First-principles data

PET-OMat-S (machine-learned potential) run on Cd3HgSe2Te2 (space group P3m1, no. 156) (remark: without LO-TO splitting) finished: ω_max(Γ) = 172 cm⁻¹
GGA-PBEsol run on InGa6As7 (space group R3m, no. 160) (remark: without LO-TO splitting) finished: ω_max(Γ) = 273 cm⁻¹
HSE run on Li2CdGeSe2Te2 (space group Fmm2, no. 42), +2% equibiaxial strain in (010) finished: calculated lowest direct bandgap = 1.381 eV, elastic strain energy = 4.099 meV/atom, half-trace of the in-plane stress tensor (compression negative) = 1.160 GPa
BEEF-vdW run on ZrTa3Si2 (space group Fmm2) finished: ΔHf = -0.59 eV/atom
optB86b-vdW run on BaS2O6 (space group R3, no. 146) finished: calculated energy gap = 4.95 eV
r²SCAN run on MgNi3S4 (space group P-43m) finished: cell volume per atom = 17.1 A^3/atom
GGA-PBEsol run on GeSi4C5 (space group Imm2, no. 44) finished: cell volume per atom = 10.6 A^3/atom
r²SCAN run on Fe2AlGaGe2 (space group P4mm) finished: electronic DOS in a window of about ±0.4 eV centered on the Fermi energy = 0.522 states/eV per atom, ω_max(Γ) of the simulation cell = 363.7 cm⁻¹, mixing energy relative to FeAlGe and FeGaGe in the P4/nmm structure = -1.124 meV/atom
rSCAN run on MoPt3Al2 (space group P4/mmm, no. 123), with the lattice vectors of MoRh3Al2 finished: calculated energy gap = 0.00 eV
HSE run on BaNb2O6 (space group C2/m, no. 12), -2.4% strain along [001], no Poisson relaxation (remark: without LO-TO splitting) finished: ω_max(Γ) = 883 cm⁻¹
GGA-PBEsol run on Pt3In2Te2 (space group R-3m, no. 166) finished: electronic DOS in a window of about ±0.2 eV centered on the Fermi energy = 0.365 states/eV per atom, shear modulus (VRH average) = 33.01 GPa, Hill-averaged Young's modulus = 88.39 GPa, C11 = 160.2 GPa, C12 = 80.48 GPa, C13 = 59.83 GPa
GGA-PBEsol run on LuAlSi2 (space group P-3m1, no. 164) finished: cell volume per atom = 18.3 A^3/atom
MACE-MPA-0 (machine-learned potential) run on Ti2PdAl3 (space group R-3m, no. 166) finished: lowest zone-center optical phonon frequency (negative if imaginary) = 85.31 cm⁻¹
r²SCAN run on K2TlPO4 (space group I-42m, no. 121) finished: CBM effective mass = 1.02 m0
LDA run on 1T-TiS2 finished: lowest zone-center optical phonon frequency (negative if imaginary) = 197.8 cm⁻¹
GGA-PBEsol run on K3H3BrCl2I3 (space group P1, no. 1) finished: transverse sound velocity vt of the polycrystalline aggregate = 1.031 km/s, Debye temperature derived from elastic moduli = 103.7 K
GGA-PBEsol run on In2Te5 (space group I4/m, no. 87) finished: C13 = 8.36 GPa, C33 = 54.12 GPa, C44 = 12.07 GPa, ν (Hill average) = 0.196, longitudinal acoustic velocity (polycrystalline average) = 2.550 km/s, transverse sound velocity vt of the polycrystalline aggregate = 1.568 km/s
GGA-PBEsol run on RuCu4 (space group R-3m, no. 166) finished: ΔHf = 0.14 eV/atom
HSE run on Nb4SiC2Sb (space group P-6m2, no. 187) (remark: doubtful: it includes the strain energy of another functional's geometry) finished: ΔHf = -0.60 eV/atom
PET-MAD-S 1.6+D3(BJ) (machine-learned potential) run on Cd3Zn3SeTe5 (space group P3m1) finished: K0 = 45 GPa
HSE run on CoNi2CuAl4 (space group Pmmm, no. 47) finished: ΔHf = -0.51 eV/atom
optB86b-vdW run on Ti4Zn (space group I4/mmm, no. 139) finished: electronic DOS in a window of about ±0.2 eV centered on the Fermi energy = 1.331 states/eV per atom
r2SCAN+D4 run on CaHgAsCl (space group R-3m, no. 166) (remark: doubtful: the gap is so narrow that the bands may be inverted) finished: CBM effective mass = 0.08 m0
r2SCAN+D3(BJ) run on Zr2TiSSe5 (space group Cm, no. 8), under 0.5 GPa pressure finished: longest S–neighbour distance in the first coordination sphere = 2.542 Å, ΔV/V = -1.527 %